| Formula | Space group | Case | Theory | Remark | Result | expt. |
|---|---|---|---|---|---|---|
| HfZrSi2O8 | No. 82 | neutral Si-site vacancy (site 1 of 2), 24-atom host supercell | PW91 | - | net magnetic moment of the simulation cell (spin only) 4 μ_B; maximum spin magnetic moment on a single atom 0.586 μ_B | - |
| 4H-ZnS | - | (11-20) face, 9.5 Å thick layer | DFT (PBEsol) | - | calculated band-gap energy 2.54 eV | bulk ZnS (4H, P63mc): band gap = 3.85 eV |
| B1 ScN | - | (001) face, 4.5 Å thick layer | PW91 | - | CBM depth below vacuum 2.64 eV | - |
| Mg3Li2Au | No. 164 | neutral Mg-site vacancy (8-fold site), 36-atom host supercell | DFT (PBE) | - | DOS near E_F (about ±0.4 eV) 0.344 states/eV per atom | - |
| TiNi3As4 | No. 164 | substitutional Ta on the Ti site, 1-in-4 replacement | PET-OMat-S (machine-learned potential) | - | substitution energy E_sub 1.04 eV | - |
| HfTiGeSi3 | No. 5 | (100) face, 4.3 Å thick layer | r2SCAN meta-GGA | - | E_surf 1.44 J/m2 | - |
| Ba2ScCAs | No. 187 | (11-20) face, 4.2 Å thick layer | AM05 | - | calculated band-gap energy 0.00 eV | - |
| ordered W0.5Mo0.5N | No. 156 | (11-20) face, 5.9 Å thick layer | DFT (PBEsol) | doubtful: it includes the strain energy of another functional's geometry | E_surf 1.61 J/m2 | - |
| Y3InGa3AlN8 | No. 6 | - | DFT-LDA | - | formation energy per atom -1.11 eV per atom | - |
| CoCu | No. 187 | (11-20) face, 6.1 Å thick layer | DFT (PBE) | - | magnetic moment per atom 0.85 μ_B/atom | - |
| ZrPtSi2 | No. 26 | neutral Zr-site vacancy, pure-element reservoirs, 32-atom supercell | DFT (PBE) | doubtful: it includes the strain energy of another functional's geometry | E_form 1.99 eV | - |
| HfSnS2Se2 | Pm | sheet, 2 layers | PBE+D3(BJ) | - | avg. NN distance r_NN 2.579 Å; thickness between the outermost atoms 9.149 Å; average layer spacing d_avg 6.041 Å | - |
| YSc2InN4 | No. 139 | (100) face, 9.3 Å thick layer | DFT (PBEsol) | - | CBM depth below vacuum 2.82 eV | - |
| Sc2O3 | No. 164 | (0001) face, 11.1 Å thick layer | DFT (PBEsol) | - | CBM depth below vacuum 3.15 eV | - |
| RuSe2 | No. 58 | - | DFT (PBE) | - | a 4.920 Å; b lattice parameter 6.012 Å; lattice parameter c 3.788 Å; mass per unit volume 7.678 g/cm³; avg. NN distance r_NN 2.473 Å; minimum distance between any two atoms 2.473 Å | RuSe2 (pyrite, Pa-3): density = 8.25 g/cm³ |
| CsRbBi2F8 | No. 10 | - | DFT (PBEsol) | doubtful: the cell and its end members may not have kept one structure | mixing enthalpy with respect to R-3m RbBiF4 and R-3m CsBiF4 1.373 meV atom⁻¹ | - |
| PbHgTe2 | No. 160 | 2D sheet, 2 monolayers | r2SCAN+D3(BJ) | doubtful | calculated band-gap energy 0.59 eV | - |
| Be3Ni | No. 139 | (100) face, 4.7 Å thick layer | DFT (PBEsol) | - | work function 4.71 eV | - |
| rock-salt BaS | Fm-3m | - | PET-OMat-S (machine-learned potential) | - | formation energy per atom -2.09 eV per atom | formation enthalpy = -443.5 kJ/mol (NaCl type, 298 K) |
| rutile MgF2 | No. 136 | substitutional O on the F site, +1.5% biaxial strain in the (001) plane, 1/16 doping | PBE0@PBE | - | calculated ε(lowest unoccupied) − ε(highest occupied) 5.121 eV; net magnetic moment of the simulation cell (spin only) 1 μ_B; maximum spin magnetic moment on a single atom 0.515 μ_B | - |
| TiNiGe2 | No. 31 | (100) face, 9.7 Å thick layer | optB88-vdW | - | DOS near E_F (about ±0.2 eV) 0.557 states/eV per atom | - |
| pyrochlore La2Ti2O7 | No. 227 | - | B3LYP | - | calculated maximum bandgap in the neighbourhood of the Fermi energy 4.682 eV; calculated ε(lowest unoccupied) − ε(highest occupied) 4.682 eV | La2Ti2O7 (monoclinic perovskite, P21): band gap = 3.8 eV |
| Cs2AgGaCl6 | P-3m1 | - | DFT-LDA | - | formation energy per atom -1.66 eV per atom | - |
| chalcopyrite MgSiN2 | I-42d | (110) surface, 11.4 Å film | DFT (PBE) | - | CBM depth below vacuum 2.61 eV | - |
| Rh2CdPb3 | No. 42 | - | MACE-MPA-0 (machine-learned potential) | - | bulk modulus K 77 GPa | - |
| Bi3SbTe6 | No. 8 | 2D sheet, 3 monolayers | DFT-LDA | doubtful | IP 5.24 eV | - |
| TiNbB4 | No. 71 | - | DFT (PBE) | doubtful: it includes the strain energy of another functional's geometry | mixing enthalpy with respect to P6/mmm TiB2 and P6/mmm NbB2 -14.53 meV atom⁻¹ | - |
| W2Mo2S3Se5 | No. 156 | substitutional In on the W site (next to 6 Se), 1-in-6 replacement | PET-OMat-S+D3(BJ) (machine-learned potential) | - | substitution energy E_sub 3.92 eV | - |
| ordered AlAs0.5Sb0.5 | No. 160 | neutral Sb-site vacancy, 28-atom host supercell | DFT (PBE) | doubtful: the moment doesn't fit the electron count, so bands are partly filled on this k-mesh | net magnetic moment of the simulation cell (spin only) 0.852 μ_B; maximum spin magnetic moment on a single atom 0.043 μ_B | - |
| ordered In0.8Ga0.2P | No. 160 | - | DFT (PBEsol) | - | hole effective mass (harmonic mean over directions) 0.130 mₑ; Voigt–Reuss–Hill shear modulus 34.54 GPa; aggregate Young's modulus Y (VRH) 88.81 GPa; elastic stiffness constant C11 120.5 GPa; elastic stiffness constant C12 45.14 GPa | - |
| InAl2P2As | P3m1 | - | DFT (PBE) | doubtful: it includes the strain energy of another functional's geometry | formation energy per atom -0.45 eV per atom | - |
| α-quartz SiO2 | No. 154 | (0001) face, 9.1 Å thick layer | r2SCAN0+D4 | - | IP 10.27 eV | SiO2 (amorphous): ionisation energy = 9.4 eV |